Calculated properties

The etch step *GaCl + HCl(g) → *GaCl-Cl + H (on 1 P), where Cl is shared with Ga (HCl splitting its H-Cl bond; once the site has reacted with 1 HCl) on pristine GaP(110) surface (lateral cell area of 1.25 nm²) was studied in r²SCAN+rVV10 (remark: the saddle covers only a later part of the step), where its r(Ga-Cl) at the TS, bond formed equals 2.69 angstrom, its Cl-H separation at the saddle point (bond broken in the reaction) equals 2.95 angstrom and its lower limit of the imaginary vibrational frequency at the transition state equals 74 cm⁻¹.